DFT results

compound & symmetry & system & functional & remark & result \\
\hline
4H-silicon carbide & - & W_i center, 4H polytype, charge +1, spin 1/2, about C3v symmetry, nucleus: W with 6 C at 2.19 to 2.31 Å and 6 Si at 2.21 to 2.55 Å, part of the defect and with the most spin & hybrid DFT (HSE06) & - & net unpaired spin inside the atomic Voronoi polyhedron 0.532 electrons; integrated s spin density inside the atomic PAW sphere 0.030 electrons; p-projected spin magnetization within the atom's PAW sphere 0.001 electrons; d-projected spin magnetization within the atom's PAW sphere 0.485 electrons \\
c-silicon & - & Ta_Si center, charge 0, spin 1/2, about D2d symmetry, nucleus: Si with 4 Si at 2.35 to 2.36 Å, 3.9 Å from the atom with the most spin, mean of 8 alike & PBEsol on HSE06 geometries & - & net unpaired spin inside the atomic Voronoi polyhedron 0.013 electrons \\
beta-silicon nitride & - & Au_Si center, charge +1, spin 1, about C1 symmetry, nucleus: Si with 4 N at 1.70 to 1.76 Å, 1.76 Å from the atom with the most spin & DD-PBE0 on HSE06 geometries & - & net unpaired spin inside the atomic Voronoi polyhedron 0.008 electrons \\
ferroelectric orthorhombic hafnium oxide & - & C_O center, charge +1, spin 1/2, on the O site with 4 Hf at a mean 2.18 Å, about C1 symmetry, nucleus: Hf with 6 O at 2.05 to 2.25 Å and 1 C at 2.36 Å, 2.36 Å from the atom with the most spin & r2SCAN on HSE06 geometries & the electron may be partly the host's own & net unpaired spin inside the atomic Voronoi polyhedron 0.053 electrons \\
alpha-quartz silica & P3221 & P_O center, charge +1, spin 1, about C1 symmetry, nucleus: P with 2 Si at 2.21 to 2.23 Å, part of the defect and with the most spin & PBEsol on HSE06 geometries & the ground state is unsure & net unpaired spin inside the atomic Voronoi polyhedron 1.456 electrons \\